{"formula": "Ca₃Co₄Sn₁₃", "sg": "Pm3̄n", "xc": "DFT-r2SCAN", "electrons per atom (filled shells, Co 3d)": 8.1, "band centre from the Fermi level (filled shells, Co 3d) [eV]": -1.53, "electrons per atom (filled shells, Sn 5s)": 1.6, "band centre from the Fermi level (filled shells, Sn 5s) [eV]": -7.15, "electrons per atom (filled shells, Sn 5p)": 2.7, "band centre from the Fermi level (filled shells, Sn 5p) [eV]": -3.20}
{"formula": "TiNiRhAl", "sg": "F4̄3m", "xc": "DFT-r2SCAN", "electrons per atom (filled shells, Ti 3d)": 2.8, "band centre from the valence band top (filled shells, Ti 3d) [eV]": -2.65, "electrons per atom (filled shells, Ni 3d)": 8.8, "band centre from the valence band top (filled shells, Ni 3d) [eV]": -2.57, "electrons per atom (filled shells, Rh 4d)": 8.4, "band centre from the valence band top (filled shells, Rh 4d) [eV]": -3.49}